Calculated properties

DD-r2SCAN run on rocksalt MgO, Ti_Mg center, M_tot = 0 μ_B at q = +2, M_tot = 1 μ_B at q = +1 (remark: the carrier changes its orbital on the way; such barriers missed their lab check, and real ones can be far lower) finished: Eb (Marcus), electron capture, q = +2 = 2.08 eV, hole capture barrier Eb (classical, CCD, initial charge state q = +1) = 1.19 eV, Marcus barrier for hole capture in charge state +1 = 1.04 eV
r2SCAN+rVV10 run on bare Cu2O(111), surface Cu atom (bonded to O, and to O of the adsorbate; 0.6 Å below the adsorbate-free surface's top heavy atom) beside reacted CF3COOH (split into C2F3O2 (on Cu) and H (on O)), coverage 0.81 per nm² (remark: another termination may be more stable; the surface is metastable, as it has a lower form; includes a rearrangement of the slab; other products may be lower) finished: Cu-O bond distance = 1.85 Å, r(Cu_surf–O_ads) = 1.84 Å
RPBE//rev-vdW-DF2 run on the reaction NiCl2* → NiCl* + Cl* on Ni/Si-terminated NiSi(111) precovered with 7.8 Ni per nm², 1.16 nm² cell (remark: this method puts whole depositions too far uphill; it may split as it lands) finished: energy change of the surface reaction, each species adsorbed on its own = -0.31 eV
optB86b-vdW run on an antiparallel bilayer of MgCl2 on GaS in AbbA BaC stacking, sites lettered from the bottom, anions in capitals, strained to a common lattice (remark: not checked against measurements) finished: vertical separation between the closest atomic planes of neighboring layers = 3.152 Å, electrostatic potential of the top vacuum region relative to the bottom one = 95.4 mV, in-plane rigid-layer mode frequency = 17.8 1/cm, interlayer breathing frequency ωLB in the rigid-layer model = 38.2 1/cm
ωB97M-V/C-PCM//B3LYP-D4 run on the aqueous cleavage of the Zr-O bond of Zr(OH)3-OZr(OH)3 (a cluster model of ZrO2) by acid hydrolysis with H3O⁺, no further explicit waters, etchant at 1 mol/L, hydrolysis (remark: this method missed its lab check; the metal has fewer neighbors than in many solids, so may react far more easily than its film; the metal may hold too few waters; with so few waters the barrier may be far off; ωB97M-V's barriers on metals are below measured ones; forms with a further bridge, which can be much lower, were left out) finished: overall free-energy barrier ΔG‡ (25 °C, largest climb from the reactants or any earlier minimum) = 98.2 kJ/mol, common logarithm of the transition-state theory (TST) rate per bond per second in 1 molar etchant at 25 °C = -4.4
ωB97X-D3(BJ) run on protolysis of Ta(C5H5)(CO)4 with HI in the gas phase, yielding TaI(CO)4 + CpH finished: R_Ta–C (reacting bond in reactant 1) = 2.39 Å, Mayer bond order of the reacting Ta-C bond in the first reactant = 1.89, Ta Hirshfeld charge (first reactant) = 0.17 e, length of the reacting H–I bond in the second reactant = 1.61 Å, Mayer bond order of the second reactant's reacting hydrogen–iodine bond = 0.99
rev-vdW-DF2 run on the reaction Ni(CH2CHCH2)* → Ni* + CH2CHCH2* on Al-terminated NiAl(100) finished: r(Ni···C) of the scissile bond in the transition structure = 2.83 Å, imaginary frequency of the transition state (magnitude, rigid slab) = 173 1/cm, net adsorbate charge at the transition state from Bader analysis = -3.02 e, zero-point energy correction to the forward activation energy = -0.06 eV
r²SCAN run on In-Ga-Zn oxide (amorphous, 1:2:1 metal atomic ratio), Zn atom (bonded to 5 O; 3.38 Å from the defect) at an O vacancy (charge +2; the missing O was bonded to 1 In, 2 Ga and 1 Zn; nearest metals In at 2.2 Å, Ga at 2.3 Å, Ga at 2.3 Å, Zn at 2.4 Å and Ga at 3.2 Å) (remark: such values missed their lab check; a learned potential made the glass; includes a lasting rearrangement of the glass) finished: ⁶⁷Zn C_Q = -7.5 MHz, quadrupolar asymmetry parameter ηQ = 0.28
PBEsol run on α-cristobalite SiO2(101) surface with 4.9 single silanol groups per nm², band of the O-H stretch of OH bonded to Si (one mode per cell) at the reacting site after the step O-HfI3* + H → O-HfI2* + HI (earlier: HfI4 binds at O-H and loses I as HI), cell covering 1.6 square nanometres (remark: the product may have lower forms) finished: average interatomic distance in the bonds that stretch = 0.973 Å
TASK on r2SCAN geometries run on F-43m InP with [Al_In] = 1.2×10²¹ cm⁻³ (6.25% of In sites), without spin-orbit coupling, r2SCAN+rVV10 cell size and shape kept as before doping, periodically spaced neutral dopants (remark: not checked against measurements) finished: impurity potential seen by electrons 0.81 eV from EC at a crystal momentum transfer of 1.07 Å⁻¹ (rms matrix element × V_cell) = 28 eV Å³
PBEsol run on migration of molybdenum in the plane of the coincidence interface between Rh(111) and the Ti-terminated (111) face of TiN, 16:13 coincidence cell, rotation angle 13.9°, TiN strained by -0.4% and -0.4% (remark: the same calculation in r2SCAN missed its lab check; an idealized interface; metastable, as the host can rebuild around the defect) finished: Em of the substitutional Mo–Rh vacancy pair along [-101] = 2.34 eV, Em of the substitutional Mo–Rh vacancy pair along [1-21] = 2.34 eV
DD-r2SCAN run on Si-I, C_Si–Pt_Si, M_tot = 0 μ_B at q = 0, M_tot = 1 μ_B at q = -1 finished: acceptor ionization energy (−/0) = 0.91 eV, (−/0) level's depth below the conduction band minimum = 0.23 eV
r2SCAN+rVV10 run on parallel bilayer of CdBr2 in AbC CaB stacking, stacking sequence read from the bottom up, capital letters denote anions (remark: not checked against measurements) finished: total energy relative to the AbC AbC-stacked bilayer = 61.28 meV per unit cell, vertical separation between the closest atomic planes of neighboring layers = 3.860 Å
harmonic transition-state theory on RPBE//rev-vdW-DF2 run on the reaction Mo(C6H6)2* + O* → Mo(cyclo[CCHCHCHCHCH])(C6H6)* + OH* on Mo(111) (remark: an adsorbate's ring lies on the surface, and has nearly left its metal) finished: common logarithm of the rate constant of the back reaction in s⁻¹ per site, at 300 °C and unit coverages = -16.5
RPBE on rescaled r2SCAN geometries run on Ru [P6_3/mmc, no. 194], pair of substitutional Al and Ti atoms on the Ru sublattice, supercell with 96 lattice sites (remark: the same calculation in r2SCAN missed its lab check on indium's pairs in Cu and Ag) finished: binding energy (most stable structure identified, positive for attraction and negative for repulsion) = 0.039 eV
LDA + Kubo-Greenwood on PBEsol geometries run on amorphous phase of Co50Ti50, melt-quenched, FM initial guess, clamped nuclei, spin channels combined in parallel (remark: the same calculation in PBEsol missed its lab check on glasses; spin mixing could raise it; a learned potential made the glass) finished: residual resistivity = 168 μΩ·cm
HSE06 run on rutile SnO2 [P4_2/mnm, no. 136], Sc_Sn center, charge 0, spin 1/2, about Cs symmetry, nucleus: O with 2 Sn at 2.16 to 2.18 Å and 1 Sc at 2.26 Å, with the most spin finished: isotropic ¹⁷O hyperfine constant A_iso = -50.5 MHz, anisotropic part b of the ¹⁷O hyperfine interaction (A∥ = a_iso + 2b) = -129 MHz, ¹⁷O quadrupole coupling constant = -13.7 MHz, electric field gradient asymmetry parameter = 0.34, net unpaired spin inside the atomic Voronoi polyhedron = 0.884 electrons, atomic s spin population ρs (PAW sphere) = 0.013 electrons
HSE06 run on cubic SrTiO3 [Pm-3m], interstitial Pd (remark: a lower state may be missing; this method missed its lab check on levels) finished: PL band width W(300 K) for hole capture by the +1 state = 0.74 eV
r2SCAN on HSE06 geometries run on HfO2 [Pca21], Ti on Hf's site, charge -1, spin 1/2, about C1 symmetry, nucleus: Ti with 7 O at 2.03 to 2.39 Å, part of the defect and with the most spin (remark: not checked against measurements; the electron may be partly the host's own) finished: CQ(⁴⁷Ti) = 54.3 MHz
harmonic transition-state theory on RPBE//rev-vdW-DF2 run on reaction MoH2(cyclo[CCHCHCHCH])(Cp)* → MoH2(Cp)* + cyclo[CCHCHCHCH]* on Si-terminated hexagonal MoSi2(10-11) finished: 200 °C forward rate constant, log10(k/s⁻¹) = 11.0, 300 °C forward rate constant, log10(k/s⁻¹) = 11.3, 400 °C forward rate constant, log10(k/s⁻¹) = 11.6, common logarithm of the rate constant of the back reaction in s⁻¹ per site, at 300 °C and unit coverages = 4.9
r²SCAN run on intergranular diffusion of Ar along the Σ5 (310)[001] symmetrical tilt boundary in fcc Rh (remark: this method missed its lab check) finished: activation energy for diffusion along [001] (including any defect formation energy) = 2.06 eV, activation energy for diffusion along [1-30] (including any defect formation energy) = 2.22 eV
RPBE on rescaled rev-vdW-DF2 geometries run on subsurface H_i below the stepped Ir(211) surface, areal hydrogen concentration 1.4 nm⁻², lowest-energy configuration with the atom 2.15–4.3 Å below the surface finished: absorption energy of H relative to ½ H2(g) (negative = exothermic) = 1.11 eV
HSE06 run on corundum (Al2O3), Ca_Al–Zn_Al, charge -1, spin 1/2, about C1 symmetry, nucleus: O with 3 Al at 1.85 to 1.97 Å, with the most spin finished: isotropic ¹⁷O hyperfine constant A_iso = -65.0 MHz, anisotropic part b of the ¹⁷O hyperfine interaction (A∥ = a_iso + 2b) = -80.9 MHz, ¹⁷O quadrupole coupling constant = -7.65 MHz, electric field gradient asymmetry parameter = 0.34, net unpaired spin inside the atomic Voronoi polyhedron = 0.491 electrons, atomic s spin population ρs (PAW sphere) = 0.012 electrons
PBEsol on HSE06 geometries run on monoclinic Ga2O3, Mo_Ga center, charge 0, spin 3/2, on the Ga site with 6 O at a mean 2.00 Å, about Cs symmetry, nucleus: Ga with 6 O at 1.93 to 2.09 Å, 3.12 Å from the atom with the most spin, mean of 2 alike finished: CQ(⁶⁹Ga) = 11.5 MHz, net unpaired spin inside the atomic Voronoi polyhedron = 0.011 electrons
DD-PBE0 on HSE06 geometries run on monoclinic ZrO2, Ge_Zr–Ta_Zr, charge 0, spin 1/2, about C1 symmetry, nucleus: Ta with 7 O at 1.96 to 2.25 Å, part of the defect, 3.89 Å from the atom with the most spin (remark: transition-metal guests' couplings missed their lab check; this charge is never the stable one; the isotropic part lacks core polarization) finished: dipolar hyperfine coupling constant of ¹⁸¹Ta (T in A∥ = a_iso + 2T) = 0.81 MHz
LDA run on bilayer of GaSe-type GaInS2 (S-In-Ga-S from the bottom) on ZrS2 midway between AbC AccA and AbC BaaB stacking, site order bottom to top, uppercase = anion, coherently strained layers (remark: not checked against measurements) finished: energy relative to AbC AccA stacking = 22.13 meV per unit cell, vertical separation between the closest atomic planes of neighboring layers = 2.965 Å, electrostatic potential of the top vacuum region relative to the bottom one = 426.7 mV
r²SCAN run on Mn diffusion along the Σ7(321)[-111] STGB in fcc Cu (remark: this method missed its lab check) finished: activation energy for diffusion along [-111] (including any defect formation energy) = 1.38 eV, activation energy for diffusion along [1-45] (including any defect formation energy) = 1.38 eV, change in diffusion activation energy from bulk to boundary (direction of lowest activation energy) = -0.50 eV, difference between grain-boundary and bulk activation energies plus segregation energy (lowest-barrier direction) = -0.87 eV
rev-vdW-DF2//r2SCAN+rVV10 run on silver (111) surface, bare before adsorption, with 1.2 × 10¹⁴ S atoms/cm² adsorbed, reaction S(g) → S(surface), simulation cell with a 0.86 nm² cross-section parallel to the surface (remark: r2SCAN+rVV10 missed its lab check) finished: integral reaction energy at this coverage, averaged from zero coverage = -3.71 eV
RPBE run on diffusion of the pair of substitutional Mo and a vacancy on Al sites along the Σ5 (310)[001] symmetric tilt grain boundary in L12 Al3Sc (remark: not checked against measurements) finished: migration activation energy Ea,m parallel to [001] = 2.60 eV, migration activation energy Ea,m parallel to [1-30] = 3.89 eV, minimum migration barrier over directions, relative to the bulk value = 0.69 eV, migration barrier in the easiest direction minus the bulk's, plus the segregation energy = -1.60 eV
harmonic transition-state theory on RPBE//rev-vdW-DF2 run on surface step Al(C2H5)2* + CuI* → Al(C2H5)2I* + Cu* on the Al/Cu-terminated (101) surface of θ-CuAl2 (remark: a bond is so stretched that an adsorbate may be little more than its pieces) finished: common logarithm of the rate constant of the back reaction in s⁻¹ per site, at 300 °C and unit coverages = 8.8
ωB97X-D3(BJ) run on gaseous LaCl3(thf), name: trichloro(tetrahydrofuran)lanthanum finished: shortest centre–ligand La–Cl bond distance = 2.621 Å, max. central atom-ligand distance d(La-Cl) = 2.632 Å, distance between the lanthanum and oxygen atoms = 2.457 Å, smallest Cl–La–Cl bond angle = 117 deg, largest Cl–La–Cl bond angle = 122 deg, smallest Cl–La–O bond angle = 88 deg
G0W0@ωB97X-D3(BJ)//ωB97X-D3(BJ) run on gaseous IrS3, name: iridium trisulfide (remark: not checked against measurements; spin-contaminated) finished: binding energy of occupied level 7 counted down from the HOMO, degenerate levels counted once = 11.8 eV, binding energy of occupied level 8 counted down from the HOMO, degenerate levels counted once = 12.7 eV, binding energy of occupied level 9 counted down from the HOMO, degenerate levels counted once = 12.9 eV, binding energy of occupied level 10 counted down from the HOMO, degenerate levels counted once = 13.2 eV, binding energy of occupied level 11 counted down from the HOMO, degenerate levels counted once = 13.5 eV, binding energy of occupied level 12 counted down from the HOMO, degenerate levels counted once = 14.1 eV